Simulation summary

## Zr6FeZn5 (Immm, #71)
GGA-PBEsol results
speed of sound (longitudinal, polycrystalline): 4.877 km/s
transverse wave speed cT in a polycrystalline solid: 2.343 km/s
elastic-constant Debye temperature TD: 302.5 K